Task: estimate the HSE06+BSE result for Mg2SiO4 (dimagnesium silicate) in Cmc21, orthorhombic.
Answer: refractive index at λ = 589 nm from the Bethe–Salpeter equation 1.824
When Mg2SiO4 (forsterite) is measured, the refractive index is 1.67 (at 589 nm, single value for birefringent crystal).

Task: estimate the G0W0+BSE result for AlBN2 in Pc (+1% uniaxial strain along [001]).
Answer: refractive index at λ = 589 nm from the Bethe–Salpeter equation 2.229

Q: What does G0W0+BSE give for BaZrO3 (barium zirconium oxide) in I4/mcm, tetragonal?
A: The refractive index at λ = 589 nm from the Bethe–Salpeter equation is 2.225.

Q: What does HSE06+BSE give for LuO6SbSn in P312, trigonal?
A: The refractive index at λ = 589 nm from the Bethe–Salpeter equation is 2.012.